Simulation summary

HSE06-D3(BJ)//r²SCAN+rVV10 predicts that the reaction O-H* + AlMe2(OiPr) → O-AlMe(OiPr)* + CH4 (first ligand exchange) on Si(100)-2×1 slab with one OH on every dimer atom on one side of the row and one H on every dimer atom on the other (slab area 1.18 nm² per cell) (remark: its k-points omit Γ, so the gap may be too wide) has a lowest unoccupied level of the slab (after the step, with any gaseous product gone, relative to vacuum) of -2.94 eV.
HSE06-D3(BJ)//r²SCAN+rVV10 predicts that the reaction O-H* + O-InMe2* → (O)2InMe* + CH4 (later ligand exchange; following O-H* + InMe3 → O-InMe2* + CH4; the grafted In is bonded to one O and one OH of the surface) on hydroxylated monoclinic HfO2(-111), with 2.3 terminal OH and 2.3 bridging OH per nm² (slab area 1.31 nm² per cell) has a lowest unoccupied level of the slab (after the step, with any gaseous product gone, relative to vacuum) of -1.63 eV.
HSE06-D3(BJ)//r²SCAN+rVV10 gives the reaction O-H* + Si2Cl6 → O-SiCl3* + SiHCl3 (first ligand exchange; SiCl3 = trichlorosilyl) on amorphous SiO2 with 4.1 OH per nm² (1.45 nm² cell) (remark: one patch of a glass that a learned potential made) a lowest unoccupied level of the slab (after the step, with any gaseous product gone, relative to vacuum) of -1.94 eV.
HSE06-D3(BJ)//r²SCAN+rVV10 predicts that the etch step (*Ge)SiH(OH)2 + HCl(g) → *GeH + SiHCl(OH)2(g) (HCl breaking the last Si-Ge back bond) on H-terminated Ge(111) (one H per surface Ge atom) (supercell cross-section 1.25 nm²) (remark: its k-points omit Γ, so the gap may be too wide) has a lowest unoccupied level of the slab (after the step, with any gaseous product gone, relative to vacuum) of -3.05 eV.
HSE06-D3(BJ)//r²SCAN+rVV10 predicts that the reaction N-H* + SiH2(NMe2)2 → N-SiH2(NMe2)* + HNMe2 (first ligand exchange) on β-Si3N4(0001) terminated with 6.0 NH2 and 6.0 NH groups per nm² (slab area 1.50 nm² per cell) has a lowest unoccupied level of the slab (after the step, with any gaseous product gone, relative to vacuum) of -0.84 eV.
HSE06-D3(BJ)//r²SCAN+rVV10 gives the etch step (*GeH)(*Si)2Si(OH) + HCl(g) → (*GeH)(*Si)2SiCl + H2O(g) (HCl replacing OH) on dimerized Si0.5Ge0.5(100) with OH at the Si end and H at the Ge end of each dimer, on alternating sides of the row (silicon atom with starting bonds of 1.66 Å to oxygen, 2.35 and 2.36 Å to silicon and 2.47 Å to germanium, losing the 1.66 Å bond, 1.22 nm² simulation cell) (remark: its k-points omit Γ, so the gap may be too wide; one random arrangement of the alloy) a lowest unoccupied level of the slab (after the step, with any gaseous product gone, relative to vacuum) of -3.28 eV.
HSE06-D3(BJ)//r²SCAN+rVV10 gives the reaction Si-H* + ZnEt2 → Si-ZnEt* + C2H6 (ligand exchange on a hydrogen-ended surface) on 4H-SiC(0001), with one H on each top Si atom (0.98 nm² cell) (remark: on the hexagonally stacked one of this polytype's two terraces) a lowest unoccupied level of the slab (after the step, with any gaseous product gone, relative to vacuum) of -3.00 eV.
HSE06-D3(BJ)//r²SCAN+rVV10 gives the reaction O-H* + (O)2GaMe* → (O)3Ga* + CH4 (later ligand exchange; following O-H* + GaMe3 → O-GaMe2* + CH4 and then O-H* + O-GaMe2* → (O)2GaMe* + CH4; the grafted Ga is bonded to two O and one OH of the surface) on hydroxylated α-Al2O3(0001), with 15.3 bridging OH per nm² (1.37 nm² cell) a lowest unoccupied level of the slab (after the step, with any gaseous product gone, relative to vacuum) of -0.83 eV.